Formula & Space group & Case & Theory & Result \\
\hline
monoclinic Ag2HgSnS4 & Pc & - & r2SCAN+rVV10 & magnetic moment per atom 0.00 μB per atom \\
orthorhombic U3Ni4Ge4 & Immm & - & DFT-r2SCAN & density 10.66 g cm⁻³; energy relative to the most stable decomposition products 32 meV atom⁻¹; cohesion energy 5.09 eV atom⁻¹; density of states at the Fermi level 0.91 per eV per atom \\
tetragonal Sr3Pb2Mn5O15 & P4/mmm & - & r2SCAN+U & maximum local moment m_max 2.51 μB; magnetisation μ0M 0.00 T; ferromagnetic stabilization energy relative to the lowest competing magnetic order -35 meV per magnetic atom \\
hexagonal RbMnF3 & P63/mmc & - & r2SCAN+U & formation enthalpy -3.02 eV atom⁻¹ \\
monoclinic MgBe2H6 & Cm & - & r2SCANh & magnetic moment per atom 0.00 μB per atom \\
Mg9Bi8 & R-3m & - & r2SCAN+rVV10 & formation enthalpy -0.21 eV atom⁻¹ \\
hexagonal Eu(OH)Cl & P63mc & - & r2SCAN+rVV10 & magnetic moment per atom 1.75 μB per atom \\
tetragonal SrMnCl4 & I41/a & compare: mixture & DFT-PBE & equilibrium volume V0 (GGA-PBE) 26.91 Å³/atom; formation energy ΔEf at the Perdew–Burke–Ernzerhof level -1.817 eV atom⁻¹; max. atomic moment μ_max (PBE) 4.21 μB \\